Relaxed structures from a DFT study of Mn on Al's site in Al7BN8 (Cm)

They can include metastable forms and reference structures, such as a clean host or a free molecule. Learned potentials proposed many of the starting structures, and made any amorphous part.

A periodic cell (Al41B6MnN48, charge -1, net moment 5 μB), relaxed in HSE06 with forces of up to 0.11 eV/Å left:
96
Lattice="9.7657 0 0.0055 4.8829 -9.1373 0.0027 -0.0177 0 -10.5579" pbc="T T T"
Al 4.861 -3.042 -10.553
Al 4.985 -6.097 -10.537
N 12.866 -6.075 -10.547
N 8.012 -3.026 -10.537
Al 9.888 -3.049 -10.529
Al 5.019 -0.01 -10.539
Al 7.374 -4.536 -9.669
Al 2.498 -1.479 -9.652
N 5.326 -7.643 -9.632
Mn 7.392 -7.605 -9.608
N 10.385 -7.59 -9.629
Al 12.288 -7.581 -9.641
Al 2.477 -4.602 -9.648
N 10.365 -4.598 -9.632
N 5.486 -4.544 -9.642
N 5.506 -1.56 -9.628
Al 7.377 -1.551 -9.645
N 10.377 -1.5 -9.636
Al 4.938 -7.609 -7.854
Al 4.96 -4.594 -7.864
Al 9.833 -4.566 -7.857
Al 4.955 -1.522 -7.858
Al 9.853 -1.533 -7.857
Al 9.838 -7.647 -7.84
N 12.779 -7.482 -7.765
N 3.037 -4.713 -7.799
N 7.914 -4.446 -7.798
N 7.931 -1.655 -7.798
N 3.042 -1.41 -7.792
N 7.961 -7.793 -7.619
B 7.359 -9.112 -6.961
N 5.542 -6.099 -6.988
Al 7.387 -6.118 -6.97
N 10.584 -6.095 -7.006
B 12.211 -6.102 -6.993
Al 2.499 -3.055 -6.993
N 5.708 -3.057 -7.015
B 7.339 -3.055 -7.008
N 10.424 -3.053 -6.993
N 0.826 -0.002 -7.002
N 5.553 -0.025 -6.982
Al 7.383 -0.01 -6.975
N 12.743 -6.098 -5.394
N 7.858 -3.046 -5.416
N 2.97 -0.032 -5.353
Al 4.878 -6.095 -5.276
Al 9.887 -6.098 -5.253
N 3.131 -3.059 -5.266
Al 9.758 -3.056 -5.281
Al 5.008 -3.047 -5.262
Al 0.136 -0.006 -5.253
Al 4.869 -0.01 -5.274
N 8.023 -0.004 -5.251
N 8.011 -6.08 -5.237
Al 12.262 -7.652 -4.359
N 5.499 -7.59 -4.358
Al 7.385 -7.585 -4.355
N 10.38 -7.648 -4.361
N 5.49 -4.592 -4.362
Al 7.372 -4.59 -4.373
Al 2.497 -4.544 -4.367
N 10.383 -4.547 -4.36
Al 2.489 -1.58 -4.356
N 10.371 -1.563 -4.354
N 5.499 -1.506 -4.353
Al 7.379 -1.492 -4.366
Al 4.973 -7.623 -2.574
Al 9.841 -7.606 -2.579
N 7.922 -4.659 -2.557
Al 4.96 -4.554 -2.579
Al 9.838 -4.582 -2.582
Al 4.951 -1.535 -2.573
Al 9.846 -1.514 -2.573
N 12.818 -7.744 -2.517
N 7.928 -7.48 -2.523
N 3.044 -4.441 -2.526
N 3.033 -1.676 -2.529
N 7.927 -1.392 -2.523
N 5.709 -6.08 -1.74
B 7.356 -6.051 -1.716
N 10.435 -6.094 -1.727
Al 12.269 -6.091 -1.711
N 10.594 -3.051 -1.732
B 2.459 -3.043 -1.719
N 5.547 -3.043 -1.711
Al 7.39 -3.038 -1.702
N 0.669 -0.003 -1.721
Al 2.514 -0.001 -1.699
N 5.724 -0.001 -1.748
B 7.343 -0.004 -1.726
N 7.898 -5.968 -0.241
N 2.979 -3.063 -0.128
N 7.854 -0.01 -0.143
Al 9.761 -6.094 -0.009
N 3.205 -0.093 -0.038
Al 9.761 -0.002 0.001

A periodic cell (Al41B6MnN48, charge -2, net moment 4 μB), relaxed in HSE06 with forces of up to 0.11 eV/Å left:
96
Lattice="9.7657 0 0.0055 4.8829 -9.1373 0.0027 -0.0177 0 -10.5579" pbc="T T T"
Al 4.876 -9.135 -10.552
Al 5.01 -6.099 -10.542
Al 9.714 -6.103 -10.54
N 12.882 -6.078 -10.541
Al 4.874 -3.055 -10.547
N 8.007 -3.06 -10.521
Al 9.881 -3.053 -10.526
Al 5.01 -0.005 -10.534
N 5.348 -7.642 -9.631
N 10.409 -7.605 -9.634
Al 12.297 -7.588 -9.639
Al 2.481 -4.604 -9.645
N 5.497 -4.55 -9.638
Al 7.409 -4.625 -9.622
N 10.371 -4.594 -9.632
N 5.501 -1.56 -9.63
Al 7.376 -1.569 -9.641
Al 2.5 -1.461 -9.647
N 10.376 -1.504 -9.634
Mn 7.461 -7.454 -9.523
Al 4.961 -7.613 -7.853
Al 9.793 -7.626 -7.858
Al 4.974 -4.587 -7.861
Al 9.792 -4.58 -7.863
Al 4.948 -1.512 -7.856
Al 9.841 -1.54 -7.853
N 12.794 -7.474 -7.765
N 3.041 -4.717 -7.796
N 7.923 -1.614 -7.797
N 3.037 -1.443 -7.791
N 7.892 -4.313 -7.737
N 7.937 -7.894 -7.57
Al 7.424 -6.116 -7.093
Al 12.262 -9.124 -6.971
N 5.559 -6.096 -6.999
N 10.595 -6.094 -7.009
B 12.22 -6.103 -7.002
Al 2.495 -3.072 -6.987
N 10.42 -3.064 -6.993
N 5.694 -3.033 -7.007
B 7.344 -3.022 -6.997
N 0.814 -0.026 -6.994
N 5.547 -0.007 -6.986
B 2.467 -0.026 -6.949
N 12.752 -6.098 -5.391
N 7.857 -3.015 -5.394
Al 4.891 -6.097 -5.294
N 8.009 -6.081 -5.295
Al 9.881 -6.097 -5.268
N 3.124 -3.061 -5.253
Al 9.754 -3.054 -5.28
Al 5.002 -3.042 -5.262
N 2.971 -0.057 -5.334
Al 0.127 -0.014 -5.253
Al 4.866 -0.007 -5.278
N 8.013 -0.002 -5.24
N 5.495 -7.595 -4.366
Al 7.382 -7.584 -4.4
N 10.378 -7.642 -4.36
Al 12.26 -7.646 -4.359
Al 2.495 -4.551 -4.367
N 5.487 -4.591 -4.371
Al 7.371 -4.59 -4.417
N 10.382 -4.552 -4.36
Al 2.484 -1.585 -4.337
N 10.366 -1.565 -4.342
N 5.491 -1.502 -4.345
Al 7.373 -1.489 -4.349
Al 4.967 -7.626 -2.583
Al 9.836 -7.604 -2.577
N 7.924 -7.491 -2.568
N 7.919 -4.656 -2.602
Al 4.957 -4.557 -2.587
Al 9.832 -4.587 -2.58
Al 4.949 -1.536 -2.565
Al 9.841 -1.517 -2.562
N 12.811 -7.747 -2.518
N 3.041 -4.445 -2.525
N 3.031 -1.676 -2.51
N 7.923 -1.394 -2.507
N 5.7 -6.085 -1.766
B 7.355 -6.058 -1.77
Al 7.399 -9.118 -1.683
N 10.434 -6.096 -1.717
Al 12.269 -6.095 -1.698
Al 7.393 -3.062 -1.693
N 10.594 -3.054 -1.728
B 2.464 -3.043 -1.707
N 5.548 -3.05 -1.713
N 0.67 -0.002 -1.722
N 5.722 -0.003 -1.744
B 7.345 -0.013 -1.712
N 7.889 -5.969 -0.345
N 2.987 -3.057 -0.125
N 7.867 -0.021 -0.141
N 3.193 -0.048 -0.014

A periodic cell (Al41B6MnN48, charge +4), relaxed in HSE06 with forces of up to 0.26 eV/Å left:
96
Lattice="9.7657 0 0.0055 4.8829 -9.1373 0.0027 -0.0177 0 -10.5579" pbc="T T T"
Al 9.999 -9.111 -10.534
N 7.986 -8.988 -10.453
Al 9.887 -6.086 -10.504
N 12.967 -6.094 -10.545
N 8.016 -3.057 -10.55
Al 9.9 -3.047 -10.532
N 7.881 -6.182 -10.346
N 5.671 -7.61 -9.619
Mn 7.419 -7.564 -9.616
N 10.47 -7.584 -9.638
Al 12.337 -7.585 -9.645
Al 2.524 -4.604 -9.634
N 10.396 -4.581 -9.613
N 5.514 -4.536 -9.643
Al 7.361 -1.553 -9.646
Al 2.459 -1.504 -9.576
N 5.451 -1.531 -9.631
N 10.366 -1.48 -9.615
Al 7.361 -4.415 -9.532
N 7.974 -7.485 -8.089
Al 10.025 -7.575 -7.872
Al 4.948 -4.589 -7.855
Al 4.988 -7.652 -7.772
N 12.859 -7.536 -7.808
N 3.05 -4.73 -7.787
Al 9.858 -4.546 -7.836
N 7.94 -4.367 -7.765
N 7.883 -1.662 -7.798
Al 9.783 -1.584 -7.848
Al 4.954 -1.518 -7.835
N 3.003 -1.426 -7.729
N 10.395 -9.117 -7.006
N 5.565 -6.111 -7.005
N 10.627 -6.068 -7.003
B 12.251 -6.057 -6.965
Al 7.37 -5.938 -6.977
N 5.696 -3.051 -7.016
N 10.427 -3.05 -6.971
B 7.327 -3.008 -6.977
N 0.848 -0.088 -6.976
Al 7.375 -0.019 -6.979
Al 2.49 -3.13 -6.937
B 2.31 -0.445 -6.77
N 12.738 -6.102 -5.41
N 7.85 -3.034 -5.41
N 2.947 -0.089 -5.433
Al 4.863 -6.099 -5.28
N 8.02 -6.124 -5.303
Al 9.902 -6.099 -5.257
Al 5 -3.055 -5.255
Al 9.75 -3.055 -5.258
Al 4.874 -0.028 -5.283
N 7.989 -0.016 -5.256
N 3.123 -3.07 -5.224
Al 0.077 -0.038 -5.216
Al 7.34 -7.626 -4.472
N 10.345 -7.656 -4.37
Al 12.231 -7.659 -4.381
N 5.477 -7.611 -4.383
Al 2.477 -4.559 -4.351
N 5.497 -4.609 -4.377
Al 7.37 -4.592 -4.436
N 5.473 -1.509 -4.354
Al 7.352 -1.498 -4.356
N 10.362 -4.56 -4.347
Al 2.479 -1.619 -4.295
N 10.371 -1.567 -4.327
Al 4.911 -7.65 -2.618
Al 9.845 -7.589 -2.598
N 7.886 -7.441 -2.592
N 7.889 -4.759 -2.565
Al 9.844 -4.589 -2.578
Al 4.922 -4.52 -2.619
Al 4.959 -1.532 -2.575
Al 9.822 -1.523 -2.564
N 12.777 -7.755 -2.525
N 3.017 -4.426 -2.497
N 3.035 -1.623 -2.456
N 7.906 -1.392 -2.507
B 7.219 -6.094 -2.214
N 5.745 -6.096 -1.828
B 7.343 0 -1.757
N 5.539 -9.121 -1.708
Al 7.356 -9.089 -1.745
N 10.574 -9.124 -1.742
N 10.405 -6.095 -1.684
Al 12.269 -6.096 -1.704
N 5.533 -3.052 -1.715
Al 7.362 -3.059 -1.713
B 2.438 -3.04 -1.697
N 10.582 -3.048 -1.722
Al 5.081 -6.028 -0.054
N 2.974 -3.011 -0.094
N 7.88 -0.003 -0.124
Al 4.874 -3.029 -0.008
Al 9.755 -0.053 -0.025

A periodic cell (Al41B6MnN48, charge -4, net moment 2 μB), relaxed in HSE06 with forces of up to 0.12 eV/Å left:
96
Lattice="9.7657 0 0.0055 4.8829 -9.1373 0.0027 -0.0177 0 -10.5579" pbc="T T T"
Al 5.03 -6.106 -10.519
Al 9.71 -6.134 -10.476
N 12.898 -6.106 -10.531
N 7.993 -3.068 -10.491
Al 9.867 -3.067 -10.514
Al 4.881 -3.035 -10.544
Al 5.033 -0.005 -10.541
Al 9.744 -0.008 -10.533
N 10.496 -7.643 -9.652
N 5.358 -7.651 -9.636
Al 12.38 -7.678 -9.599
Al 7.377 -4.692 -9.571
Al 2.501 -4.619 -9.643
N 10.399 -4.59 -9.634
N 5.46 -4.53 -9.637
N 5.52 -1.554 -9.631
Al 7.415 -1.51 -9.604
N 10.386 -1.521 -9.636
Al 2.505 -1.445 -9.645
Mn 7.532 -7.326 -9.459
Al 4.942 -7.615 -7.865
Al 9.785 -7.585 -7.908
Al 4.959 -4.591 -7.853
Al 9.773 -4.596 -7.874
Al 4.968 -1.504 -7.858
Al 9.795 -1.523 -7.861
N 3.037 -4.677 -7.787
N 3.049 -1.444 -7.792
N 12.792 -7.348 -7.693
N 7.888 -4.319 -7.705
N 7.89 -1.73 -7.72
N 7.944 -7.918 -7.565
Al 7.39 -6.124 -7.173
Al 12.293 -9.108 -7.083
N 10.443 -9.121 -7.008
N 5.528 -6.096 -6.974
N 10.602 -6.07 -6.991
B 12.218 -6.067 -6.989
Al 2.482 -3.054 -6.989
N 10.409 -3.057 -6.997
N 5.673 -3.045 -6.995
B 7.35 -3.047 -6.986
N 0.821 -0.03 -6.989
B 2.466 -0.022 -6.959
N 7.853 -3.037 -5.364
Al 9.76 -9.134 -5.305
N 12.885 -9.135 -5.281
Al 4.878 -6.095 -5.278
N 7.991 -6.086 -5.315
Al 9.862 -6.092 -5.277
N 12.749 -6.065 -5.345
Al 9.745 -3.057 -5.283
Al 4.987 -3.045 -5.262
N 2.98 -0.06 -5.332
Al 0.113 -0.012 -5.264
N 3.107 -3.058 -5.242
N 5.496 -7.601 -4.365
Al 7.384 -7.587 -4.415
N 10.373 -7.635 -4.369
Al 12.256 -7.639 -4.39
N 5.48 -4.587 -4.356
Al 7.367 -4.603 -4.415
N 5.484 -1.499 -4.361
Al 7.369 -1.491 -4.386
N 10.368 -4.551 -4.346
Al 2.481 -4.544 -4.341
Al 2.481 -1.575 -4.335
N 10.364 -1.562 -4.345
N 12.812 -7.742 -2.559
Al 4.964 -7.631 -2.581
Al 9.834 -7.604 -2.581
N 7.924 -7.496 -2.585
N 7.913 -4.661 -2.598
Al 4.951 -4.559 -2.575
Al 9.825 -4.601 -2.561
Al 4.946 -1.535 -2.578
Al 9.837 -1.519 -2.564
N 7.921 -1.419 -2.555
N 3.034 -4.443 -2.503
N 3.028 -1.676 -2.511
N 5.694 -6.087 -1.764
B 7.358 -6.049 -1.768
N 5.717 -0.01 -1.775
B 7.355 -0.029 -1.757
Al 7.405 -9.108 -1.669
N 10.433 -6.107 -1.7
Al 12.267 -6.118 -1.679
Al 7.395 -3.061 -1.673
N 10.585 -3.056 -1.723
B 2.464 -3.046 -1.692
N 5.548 -3.045 -1.717
N 0.676 -0.006 -1.722
N 7.902 -5.967 -0.374
N 7.879 -0.046 -0.283
N 2.994 -3.052 -0.13
N 3.21 -0.037 -0.01

A periodic cell (Al41B6MnN48, charge -3, net moment 3 μB), relaxed in HSE06 with forces of up to 0.10 eV/Å left:
96
Lattice="9.7657 0 0.0055 4.8829 -9.1373 0.0027 -0.0177 0 -10.5579" pbc="T T T"
Al 0.009 -0.006 -10.556
Al 5.037 -6.105 -10.523
Al 9.707 -6.122 -10.491
N 12.902 -6.077 -10.544
N 7.998 -3.094 -10.507
Al 9.873 -3.068 -10.52
Al 4.867 -3.042 -10.55
Al 5.012 -0.002 -10.532
Al 2.499 -1.443 -9.651
N 5.342 -7.658 -9.633
N 10.476 -7.633 -9.649
Al 12.343 -7.599 -9.641
Al 7.376 -4.698 -9.577
Al 2.498 -4.603 -9.647
N 10.398 -4.59 -9.635
N 5.46 -4.529 -9.639
N 5.503 -1.557 -9.63
Al 7.379 -1.587 -9.642
N 10.376 -1.515 -9.634
Mn 7.538 -7.321 -9.455
Al 4.988 -7.601 -7.858
Al 9.768 -7.588 -7.9
Al 4.969 -4.583 -7.856
Al 9.772 -4.607 -7.878
Al 4.945 -1.499 -7.857
Al 9.836 -1.546 -7.853
N 12.813 -7.467 -7.755
N 3.043 -4.716 -7.79
N 7.92 -1.597 -7.796
N 3.034 -1.456 -7.795
N 7.888 -4.27 -7.722
N 7.929 -7.924 -7.571
Al 7.4 -6.107 -7.182
N 10.424 -9.124 -6.995
Al 12.255 -9.107 -6.976
N 5.535 -6.083 -6.974
N 10.617 -6.095 -7.002
B 12.225 -6.106 -7.003
Al 2.487 -3.079 -6.99
N 10.413 -3.075 -6.996
N 5.686 -3.019 -7.003
B 7.343 -3.01 -6.997
N 0.806 -0.034 -6.991
B 2.458 -0.032 -6.956
N 12.752 -6.097 -5.37
N 7.853 -3.006 -5.387
Al 9.745 -9.136 -5.289
Al 4.884 -6.094 -5.279
N 8.002 -6.08 -5.333
Al 9.873 -6.099 -5.281
N 3.116 -3.064 -5.251
Al 9.749 -3.059 -5.284
Al 4.995 -3.038 -5.261
N 2.968 -0.063 -5.336
Al 0.119 -0.014 -5.254
N 12.887 -9.136 -5.234
N 5.494 -7.598 -4.365
Al 7.383 -7.58 -4.422
N 10.373 -7.64 -4.358
Al 12.255 -7.643 -4.353
Al 2.487 -4.553 -4.36
N 5.485 -4.584 -4.365
Al 7.371 -4.596 -4.435
N 10.374 -4.555 -4.356
Al 2.48 -1.584 -4.337
N 10.362 -1.568 -4.343
N 5.485 -1.496 -4.348
Al 7.368 -1.489 -4.346
Al 4.969 -7.628 -2.579
Al 9.835 -7.603 -2.572
N 7.924 -7.496 -2.588
N 7.917 -4.66 -2.616
Al 4.955 -4.559 -2.582
Al 9.828 -4.6 -2.571
Al 4.946 -1.534 -2.565
Al 9.84 -1.522 -2.561
N 12.814 -7.751 -2.515
N 3.038 -4.446 -2.522
N 3.028 -1.675 -2.512
N 7.922 -1.406 -2.506
N 5.699 -6.087 -1.767
B 7.356 -6.06 -1.776
Al 7.405 -9.108 -1.675
N 10.434 -6.102 -1.703
Al 12.267 -6.099 -1.688
Al 7.393 -3.08 -1.682
N 10.589 -3.057 -1.728
B 2.461 -3.039 -1.701
N 5.547 -3.048 -1.716
N 0.676 -0.006 -1.728
N 5.726 -0.008 -1.747
B 7.351 -0.026 -1.705
N 7.899 -5.975 -0.377
N 7.886 -0.044 -0.152
N 2.986 -3.045 -0.132
N 3.195 -0.029 -0.009

A periodic cell (Al41B6MnN48, charge +4), relaxed in DD-RSH-CAM:
96
Lattice="9.7657 0 0.0055 4.8829 -9.1373 0.0027 -0.0177 0 -10.5579" pbc="T T T"
Al 10.003 -9.111 -10.534
Al 9.896 -6.088 -10.503
N 12.968 -6.094 -10.543
N 8.013 -3.062 -10.545
Al 9.898 -3.05 -10.532
N 7.982 -8.972 -10.443
N 7.881 -6.202 -10.332
N 5.686 -7.604 -9.618
Mn 7.418 -7.559 -9.614
N 10.475 -7.585 -9.64
Al 12.34 -7.587 -9.646
Al 2.525 -4.603 -9.634
N 10.397 -4.582 -9.614
N 5.511 -4.534 -9.643
Al 7.362 -1.553 -9.646
Al 2.456 -1.5 -9.572
N 5.452 -1.53 -9.631
N 10.366 -1.483 -9.614
Al 7.355 -4.414 -9.526
N 7.968 -7.483 -8.116
Al 10.042 -7.576 -7.874
Al 4.949 -4.588 -7.854
Al 4.993 -7.651 -7.772
N 12.864 -7.541 -7.812
N 3.051 -4.728 -7.786
Al 9.86 -4.546 -7.837
N 7.941 -4.369 -7.767
N 7.886 -1.661 -7.798
Al 9.785 -1.587 -7.847
Al 4.956 -1.517 -7.835
N 3.001 -1.428 -7.726
N 10.397 -9.117 -7.005
N 5.564 -6.109 -7.005
N 10.625 -6.068 -7.002
B 12.25 -6.051 -6.959
Al 7.365 -5.933 -6.98
N 10.428 -3.054 -6.971
N 5.695 -3.05 -7.014
B 7.329 -3.006 -6.975
N 0.847 -0.092 -6.973
Al 7.376 -0.021 -6.979
Al 2.488 -3.131 -6.934
B 2.308 -0.449 -6.767
N 12.739 -6.1 -5.407
N 7.852 -3.036 -5.407
N 2.947 -0.091 -5.433
Al 4.863 -6.099 -5.281
N 8.017 -6.124 -5.311
Al 9.899 -6.101 -5.257
Al 4.997 -3.054 -5.255
Al 9.752 -3.056 -5.258
Al 4.875 -0.028 -5.284
N 7.987 -0.018 -5.256
N 3.121 -3.071 -5.223
Al 0.074 -0.04 -5.215
Al 7.336 -7.625 -4.479
N 10.345 -7.655 -4.37
Al 12.23 -7.661 -4.384
N 5.476 -7.613 -4.385
Al 2.473 -4.556 -4.351
N 5.494 -4.607 -4.379
Al 7.365 -4.594 -4.44
N 5.472 -1.509 -4.355
Al 7.35 -1.498 -4.358
N 10.358 -4.563 -4.346
Al 2.476 -1.62 -4.295
N 10.37 -1.567 -4.325
Al 4.912 -7.652 -2.619
Al 9.844 -7.588 -2.599
N 7.882 -7.44 -2.598
N 7.886 -4.76 -2.569
Al 9.844 -4.592 -2.577
Al 4.923 -4.517 -2.619
Al 4.958 -1.531 -2.575
Al 9.822 -1.523 -2.563
N 12.778 -7.753 -2.528
N 3.019 -4.43 -2.499
N 3.034 -1.617 -2.457
N 7.905 -1.396 -2.509
B 7.215 -6.094 -2.22
N 5.742 -6.096 -1.831
B 7.345 0 -1.758
N 5.541 -9.121 -1.71
Al 7.355 -9.083 -1.743
N 10.573 -9.124 -1.741
N 10.406 -6.096 -1.685
Al 12.269 -6.097 -1.7
Al 7.36 -3.059 -1.708
B 2.437 -3.04 -1.695
N 5.534 -3.05 -1.715
N 10.58 -3.048 -1.721
Al 5.083 -6.025 -0.053
N 2.976 -3.007 -0.09
N 7.887 -0.004 -0.12
Al 4.874 -3.026 -0.009
Al 9.76 -0.057 -0.028

A periodic cell (Al41B6MnN48, charge +4), relaxed in DD-RSH-CAM with forces of up to 0.11 eV/Å left:
96
Lattice="9.7657 0 0.0055 4.8829 -9.1373 0.0027 -0.0177 0 -10.5579" pbc="T T T"
N 8.013 -9.103 -10.515
Al 9.998 -9.133 -10.546
Al 9.931 -6.094 -10.522
N 12.946 -6.096 -10.55
N 8.006 -3.054 -10.543
Al 9.888 -3.058 -10.534
N 8.003 -6.071 -10.237
N 10.47 -7.603 -9.653
Al 12.338 -7.597 -9.658
Mn 7.392 -7.663 -9.626
N 5.568 -7.62 -9.631
Al 2.525 -4.607 -9.634
N 10.404 -4.583 -9.615
N 5.483 -4.531 -9.635
Al 7.363 -1.55 -9.647
Al 2.443 -1.534 -9.591
N 5.46 -1.543 -9.629
N 10.356 -1.496 -9.62
Al 7.322 -4.389 -9.517
N 8.129 -7.32 -7.998
Al 10.082 -7.58 -7.872
Al 9.787 -1.588 -7.855
Al 4.967 -7.634 -7.783
N 12.843 -7.541 -7.816
N 3.047 -4.725 -7.786
Al 4.94 -4.581 -7.846
Al 9.853 -4.548 -7.843
N 7.932 -4.351 -7.758
N 7.889 -1.655 -7.797
Al 4.959 -1.514 -7.838
N 2.996 -1.417 -7.733
N 10.409 -9.126 -7.001
N 5.545 -6.103 -6.995
N 10.634 -6.057 -6.995
B 12.243 -6.036 -6.951
N 10.426 -3.053 -6.975
N 5.693 -3.043 -7.01
B 7.327 -2.992 -6.971
N 0.854 -0.078 -6.982
Al 7.38 -0.024 -6.975
Al 7.341 -5.902 -6.948
Al 2.484 -3.131 -6.937
B 2.301 -0.462 -6.757
N 12.736 -6.097 -5.404
N 7.848 -3.027 -5.405
N 2.946 -0.09 -5.435
Al 4.858 -6.095 -5.272
N 8.01 -6.107 -5.285
Al 9.893 -6.096 -5.257
Al 4.996 -3.052 -5.253
Al 9.748 -3.054 -5.264
Al 4.876 -0.027 -5.288
N 7.993 -0.012 -5.255
N 3.12 -3.072 -5.229
Al 0.079 -0.034 -5.214
Al 7.339 -7.619 -4.475
N 10.342 -7.654 -4.376
Al 12.23 -7.658 -4.384
N 5.481 -7.608 -4.38
Al 2.473 -4.555 -4.353
N 5.494 -4.603 -4.372
Al 7.364 -4.58 -4.428
N 5.475 -1.507 -4.359
Al 7.352 -1.492 -4.357
N 10.359 -4.557 -4.35
Al 2.475 -1.626 -4.301
N 10.372 -1.567 -4.334
Al 4.915 -7.659 -2.615
Al 9.847 -7.594 -2.603
N 7.881 -7.441 -2.585
N 7.886 -4.759 -2.562
Al 9.845 -4.595 -2.582
Al 4.924 -4.518 -2.613
Al 4.96 -1.536 -2.583
Al 9.819 -1.529 -2.572
N 12.782 -7.757 -2.532
N 3.022 -4.436 -2.505
N 3.036 -1.637 -2.473
N 7.905 -1.401 -2.513
B 7.214 -6.091 -2.236
Al 7.35 -9.112 -1.761
N 10.577 -9.13 -1.752
N 5.756 -6.098 -1.812
B 7.344 -0.005 -1.762
N 5.537 -9.134 -1.72
N 10.418 -6.1 -1.706
Al 12.272 -6.101 -1.714
B 2.433 -3.052 -1.701
Al 7.358 -3.055 -1.704
N 10.576 -3.054 -1.725
N 5.533 -3.05 -1.715
N 2.977 -3.026 -0.101
N 7.88 -0.011 -0.131
Al 5.056 -6.031 -0.036
Al 4.871 -3.03 -0.009
Al 9.756 -0.058 -0.031

A periodic cell (Al41B6MnN48, charge +2, net moment 2 μB), relaxed in DD-RSH-CAM with forces of up to 0.11 eV/Å left:
96
Lattice="9.7657 0 0.0055 4.8829 -9.1373 0.0027 -0.0177 0 -10.5579" pbc="T T T"
N 8.004 -9.074 -10.496
Al 9.949 -9.119 -10.53
N 7.917 -6.075 -10.462
Al 9.825 -6.087 -10.51
N 12.961 -6.094 -10.541
N 8.01 -3.055 -10.54
Al 9.893 -3.054 -10.526
N 5.594 -7.627 -9.635
N 10.459 -7.591 -9.65
Al 12.319 -7.587 -9.649
Mn 7.466 -7.544 -9.605
Al 2.519 -4.608 -9.639
N 10.403 -4.583 -9.614
N 5.498 -4.53 -9.637
Al 7.367 -4.474 -9.564
Al 7.366 -1.552 -9.649
Al 2.46 -1.488 -9.604
N 5.464 -1.537 -9.63
N 10.363 -1.496 -9.618
N 8.039 -7.45 -7.963
Al 9.945 -7.573 -7.886
Al 4.954 -4.583 -7.856
Al 9.791 -1.583 -7.853
Al 5.01 -7.632 -7.814
N 12.86 -7.521 -7.806
N 3.05 -4.721 -7.788
Al 9.842 -4.555 -7.844
N 7.917 -4.345 -7.761
N 7.893 -1.643 -7.798
Al 4.957 -1.508 -7.839
N 2.998 -1.429 -7.732
N 10.406 -9.113 -7.006
N 5.555 -6.096 -6.997
N 10.631 -6.075 -7.006
B 12.244 -6.067 -6.974
Al 7.377 -5.97 -7.002
N 10.422 -3.058 -6.973
N 5.691 -3.04 -7.011
B 7.335 -3.019 -6.992
N 0.84 -0.089 -6.973
Al 7.375 -0.001 -6.985
Al 2.486 -3.126 -6.945
B 2.316 -0.411 -6.789
N 12.741 -6.102 -5.397
N 7.853 -3.034 -5.396
N 2.948 -0.088 -5.424
Al 4.866 -6.098 -5.287
N 8.014 -6.109 -5.297
Al 9.896 -6.102 -5.265
Al 4.997 -3.052 -5.258
Al 9.749 -3.058 -5.261
Al 4.875 -0.022 -5.292
N 7.987 -0.014 -5.253
N 3.118 -3.071 -5.229
Al 0.079 -0.035 -5.224
Al 7.344 -7.612 -4.46
N 10.347 -7.655 -4.364
Al 12.234 -7.659 -4.375
N 5.479 -7.611 -4.383
Al 2.477 -4.558 -4.352
N 5.488 -4.602 -4.375
Al 7.363 -4.596 -4.427
N 5.473 -1.506 -4.356
Al 7.353 -1.499 -4.357
N 10.362 -4.563 -4.348
Al 2.474 -1.616 -4.304
N 10.366 -1.567 -4.328
Al 4.924 -7.651 -2.611
Al 9.842 -7.592 -2.586
N 7.886 -7.452 -2.588
N 7.891 -4.748 -2.565
Al 9.844 -4.599 -2.574
Al 4.93 -4.532 -2.608
Al 4.959 -1.533 -2.573
Al 9.823 -1.524 -2.559
N 12.786 -7.752 -2.526
N 3.024 -4.436 -2.505
N 3.036 -1.632 -2.477
N 7.907 -1.403 -2.512
B 7.238 -6.097 -2.119
N 5.729 -6.097 -1.822
N 5.541 -9.132 -1.719
Al 7.363 -9.102 -1.716
N 10.582 -9.132 -1.736
N 10.421 -6.097 -1.692
Al 12.271 -6.099 -1.69
N 5.537 -3.052 -1.716
Al 7.367 -3.064 -1.7
N 10.582 -3.054 -1.722
B 2.444 -3.045 -1.696
B 7.346 -0.003 -1.732
N 2.982 -3.021 -0.102
N 7.894 -0.004 -0.127
Al 5.093 -6.056 -0.021
Al 4.881 -3.035 -0.001
Al 0.019 -0.022 -0.013
